{"formula": "F at an interstitial site in amorphous In-Zn oxide (In:Zn = 2:1 at. ratio)", "case": "site occupied as fluoride at defect charge -1, F shared by two In cations 2.19 and 2.22 Å away, electron chemical potential at the CBM, ½F2 reference state", "xc": "HISS", "remark": "a learned potential made the glass; not checked against measurements; one site in one model", "formation energy (charge -1) [eV]": -3.44}
{"formula": "CCN adsorbed on RhSi(011) (MnP type, b < a < c setting) with Si termination", "xc": "r²SCAN+rVV10//rev-vdW-DF2", "remark": "the same calculation in rev-vdW-DF2 missed its lab check", "formation energy (against CH4(g), NH3(g) and H2(g)) [eV]": 5.26}
{"formula": "N on O's site in amorphous InGaZnO4 (cooled at 270 K/ps)", "case": "at an O site originally bonded to Ga at 1.84 Å, Zn at 1.98 Å, Zn at 2.15 Å, In at 2.20 Å, Fermi level at the conduction band minimum, against ½N2 and ½O2", "xc": "DD-PBE0", "remark": "a learned potential made the glass; not checked against measurements, and a related check on crystals missed; a single hole may be bound too weakly; one site in one model", "formation energy (charge 0) [eV]": 4.76}
{"formula": "H2O/2OH defect from one additional water molecule in amorphous In-Ga-Zn-O (cation composition 4:1:1)", "case": "at a site beside a void where it rests at charge 0 as two hydroxyls, with O bonded to In at 2.06 Å, In at 2.18 Å, and O bonded to Zn at 1.98 Å, In at 2.10 Å, Fermi level at the conduction band minimum, against water vapour", "xc": "DD-PBE0", "remark": "a learned potential made the glass; not checked against measurements, and a related check on crystals missed; without dispersion; one site in one model; includes a lasting rearrangement of the glass", "formation energy (charge 0) [eV]": -1.96}
{"formula": "F-doped amorphous Ga-Zn-O (one F_O, Ga:Zn = 5:1)", "case": "on a fourfold O site with Ga (1.90, 1.92 Å) and Zn (2.01, 2.12 Å) neighbors in the pristine host, Fermi energy at the conduction band edge, with respect to ½F2 and ½O2", "xc": "HISS", "remark": "a learned potential made the glass; not checked against measurements; one site in one model", "formation energy (charge +1) [eV]": 0.54, "formation energy (charge -1) [eV]": 0.09}
{"formula": "adsorbed CHNH on the Si-terminated (011) facet of IrSi (axes chosen so that b < a < c)", "xc": "rev-vdW-DF2", "remark": "this method missed its lab check", "formation energy (against CH4(g), NH3(g) and H2(g)) [eV]": 0.85}
{"formula": "an O vacancy near the interface of amorphous Hf0.5Zr0.5O2 on amorphous SiO2", "case": "5.6 Å into the amorphous Hf0.5Zr0.5O2 from interface 1, at a site bonded to 3 Zr, Fermi level at the VBM of amorphous Hf0.5Zr0.5O2, against O2 molecules", "xc": "HISS", "remark": "one site in one model; not converged with the cell's size; a lower structure may be missing; not checked against measurements", "formation energy (charge +2) [eV]": -3.28}
{"formula": "Mo(CH3C(CH2)(CH3)N) surface species on the (111) facet of Mo", "xc": "r²SCAN+rVV10//rev-vdW-DF2", "remark": "the same calculation in rev-vdW-DF2 missed its lab check", "formation energy (against Mo(s), CH4(g), NH3(g) and H2(g)) [eV]": 2.02}